formula  space group  case  functional  remark  result  experimental value
rutile GeO2  P42/mnm  (001) surface, 4.3 Å film  DFT (PBE)  -  E_vac − E_VBM 6.84 eV  -
CuAl₂  Immm, orthorhombic  (110) surface, 6.8 Å thin film  DFT (PBE)  -  WF 4.13 eV  -
1T-tin diselenide  -  free-standing 2D crystal, 2L  PBEsol+D3(BJ)+SOC  -  electron affinity χ 5.34 eV  SnSe2 (P-3m1): electron affinity 5.18 eV (n-type)
Pt₃NiSi₄  I4mm, tetragonal  -  DFT (PBE)  -  lattice parameter a 4.789 angstrom; length of lattice vector c 9.848 angstrom  -
Ga₃Al₅Te₃Se₃S₂  Pm, monoclinic  -  DFT (r2SCAN)  doubtful: it includes the strain energy of another functional's geometry  mixing energy relative to Ga₈Te₃Se₃S₂ and Al₈Te₃Se₃S₂ in the Pm structure -19.50 meV atom⁻¹  -
wurtzite magnesium oxide  -  neutral O vacancy, biaxially strained by +2.25% in the (0001) plane, cell of 36 atoms  DFT (PBE)  -  average displacement of first-nearest-neighbor atoms away from the defect site 0.015 angstrom; maximum host-atom displacement Δr_max 0.099 angstrom  -
ordered Sn₀.₃₇₅Si₀.₆₂₅  R3m, rhombohedral  with +1.6% equibiaxial strain applied parallel to (0001)  DFT (LDA)  -  DOS within ~0.4 eV of EF 0.072 states/eV per atom  -
CdPbSSe  P6₃mc, hexagonal  (101̄0) surface, 10.7 Å thin film  DFT (r2SCAN)  -  electron affinity χ 3.70 eV  -
Sn₂PdAu  P3̄m1, trigonal  Ge at the Pd position, substitution level 1/9  DFT (PBE)  -  lattice parameter a 4.269 angstrom; length of lattice vector c 5.672 angstrom; mean dopant–neighbour distance over the 8 closest atoms 2.866 angstrom; ΔV_atom/V_atom 1.375 %  -
BiNb₃  Pm3̄n, cubic  -  DFT (r2SCAN)  -  volume per atom 19.2 Å³ per atom  -
Si₂CGe  Pmn2₁, orthorhombic  (100) surface, 8.5 Å thin film  PBE+D3(BJ)  -  E_vac − E_VBM 4.77 eV  -
WSTe  R3m, rhombohedral  free-standing 2D crystal, 3L  DFT (LDA)  doubtful  WF 5.99 eV  -